{"formula": "Al₄P₃N", "sg": "P4̄3m", "xc": "PET-MAD-S 1.6 (machine-learned potential)", "formation enthalpy [eV/atom]": -0.77}